Computed values

With PBEsol, we obtain for Co replacing Cr in cuprous chromite (C2/m, No. 12) (site fraction 1/8) a lattice parameter a of 4.934 Å, a b-axis lattice constant of 2.936 Å, a length of lattice vector c of 5.951 Å, a ⟨d_NN⟩ (dopant site, 6-fold coordination) of 1.918 Å and a relative change in volume per atom of -0.986 %.
With PBEsol, we obtain for a neutral Ga interstitial in Ga2S2Se (Cc, No. 9) (30-atom supercell) a computed widest gap in the density of states around E_F of 1.035 eV and a computed HOMO-LUMO energy gap ΔE_HL of 0.000 eV.
Calculations on ilmenite-type lithium metaarsenate (11-20) (7.2 Å thin film) with CHGNet 0.3.0 (machine-learned potential) yield a surface energy γ of 0.64 J m⁻².
Calculations on a neutral Co vacancy in Co4NbTi (F-43m, No. 216) (24-atom supercell) with LDA yield an average nearest-neighbor outward relaxation at the defect site of -0.055 Å and a max. displacement of host atoms of 0.133 Å.
Calculations on the (001) surface of rock-salt MgS (Fm-3m) (7.8 Å film) with HSE06@PBE yield a CBM depth below vacuum of 2.45 eV.
With PBE, we obtain for La4O2Se3S (Pmc21, No. 26) a computed bandgap energy of 1.80 eV.
With BLYP, we obtain for InPd2CaSr (Cc, No. 9) an electronic DOS in a window of about ±0.4 eV centered on the Fermi energy of 0.465 states/eV per atom.
Calculations on PbSi7 (11-20) (R3m, No. 160) (9.9 Å thin film) with PBEsol yield a vacuum work function of 4.53 eV.
With PBE, we obtain for the (0001) surface of W4Mo (R-3m) (4.6 Å film) a vacuum work function of 3.92 eV.
Calculations on MoRuN2 (P63/mmc) with r2SCAN yield an electronic DOS in a window of about ±0.4 eV centered on the Fermi energy of 0.732 states/eV per atom.
With PBEsol, we obtain for neutral H at an interstitial site in Zr3GeO8 (Cmmm, No. 65) (24-atom supercell, referenced to the pure elements) a ΔE_f of 0.67 eV.
Calculations on S replacing N (next to 4 Hf and 2 Zr) in Zr3Hf3C2N2 (P1, No. 1) (site fraction 1/6) with AM05 yield an electronic DOS in a window of about ±0.4 eV centered on the Fermi energy of 0.486 states/eV per atom.
With HSE06, we obtain for a 2D slab of ordered In0.5Ga0.5S (P3m1, No. 156) (1 ML) (remark: doubtful) a valence band maximum below the vacuum level of 7.09 eV.
Calculations on O substituting for C in rock-salt NbC (Fm-3m) (1 in 16) with LDA yield an electronic DOS in a window of about ±0.4 eV centered on the Fermi energy of 0.340 states/eV per atom.
With PBEsol, we obtain for ordered Sc0.6Ga0.4N (C2/m, No. 12) a lowest optical-branch frequency at the BZ center (negative for an imaginary mode) of 80.39 cm-1, a mean clamped-ion dielectric constant of 9.685 and a n_∞ (orientational average) of 3.112.
With PBEsol, we obtain for Cd5S2SeTe2 (11-20) (R3m, No. 160) (4.3 Å thin film) a CBM depth below vacuum of 3.65 eV.